| Compound | Space group | Functional | Result |
|---|---|---|---|
| MnSn$_{2}$O$_{2}$Br$_{2}$ | C2/m | r2SCAN+U+rVV10 | formation energy -1.4 eV per atom |
| FrLiMnS$_{2}$ | I-4m2 | r2SCAN+rVV10 | mean Bader basin volume (Fr) 38.6 Å³; mean Bader basin volume (Li) 3.3 Å³; mean Bader basin volume (Mn) 13.8 Å³; mean Bader basin volume (S) 32.5 Å³ |
| Li$_{2}$CeS$_{3}$ | C2/c | r2SCAN meta-GGA | elastic constant (C46) 0.2 GPa |
| Mn$_{5}$As | Cmmm | r2SCAN meta-GGA | permittivity at 633 nm (ε1) 1.2; permittivity at 633 nm (ε2) 19 |
| Y8PtAg2 | C2/m | r2SCAN meta-GGA | nearest neighbours (Y–Ag) 2.87 Å; nearest neighbours (Y–Pt) 2.93 Å |
| Ni$_{6}$RhPt | P4/mmm | r2SCAN meta-GGA | colour CIELAB (L*) 87; colour CIELAB (a*) -1; colour CIELAB (b*) 0.00; colour CIELAB (C*) 1 |
| CaMgGe | P-62m | r2SCAN meta-GGA | bulk modulus 51 GPa |
| C12H14N10O | P-1 | r2SCAN+rVV10 | hole mass (at 2° from the normal to the bc plane) 11 m_e; hole mass (at 13° from b) 30 m_e; hole mass (at 17° from the normal to the ab plane) 38 m_e |